Calculated properties

r2SCAN-D4//ωB97X-D3(BJ) run on gas-phase dissociative electron attachment e⁻ + BEt2 → BEt + C2H5⁻ (remark: not checked against measurements) finished: 0 K thermochemical limit for the reaction = 3.72 eV
B2GP-PLYP-D3(BJ)//ωB97X-D3(BJ) run on the gas-phase dissociative ionization e⁻ + Mn(OAc) → Mn⁺ + OAc + 2 e⁻ (remark: not checked against measurements) finished: 0 K thermochemical limit for the reaction = 10.99 eV
CCSD(T)//ωB97X-D3(BJ) run on gas-phase ion-pair dissociation e⁻ + AsO2(OH) → AsO(OH)⁺ + O⁻ + e⁻ (remark: not checked against measurements) finished: 0 K thermochemical limit for the reaction = 12.25 eV
PBE0-D3(BJ)//ωB97X-D3(BJ) run on electron-induced dipolar dissociation of gaseous GeH(OH) into GeH⁺ and OH⁻ (remark: not checked against measurements) finished: 0 K thermochemical limit for the reaction = 10.42 eV
PBE0-D3(BJ)//ωB97X-D3(BJ) run on formation of the CO⁺/MoBr(CO)3⁻ ion pair in electron collisions with free MoBr(CO)4 molecules (remark: not checked against measurements) finished: 0 K thermochemical limit for the reaction = 11.68 eV
r2SCAN-D4//ωB97X-D3(BJ) run on gas-phase ion-pair formation e⁻ + AgCl(CNMe) → Ag(CNMe)⁺ + Cl⁻ + e⁻, CNMe: methyl isocyanide (remark: not checked against measurements) finished: 0 K thermochemical limit for the reaction = 6.67 eV
B2GP-PLYP-D3(BJ)//ωB97X-D3(BJ) run on the gas-phase dissociative ionization e⁻ + SnH2Me2 → SnH2Me + CH3⁺ + 2 e⁻ (remark: not checked against measurements) finished: 0 K thermochemical limit for the reaction = 12.68 eV
CCSD(T)//ωB97X-D3(BJ) run on gas-phase dissociative electron attachment e⁻ + WO2(NMe2) → WO2⁻ + NMe2 (remark: not checked against measurements; spin-contaminated) finished: 0 K thermochemical limit for the reaction = 2.23 eV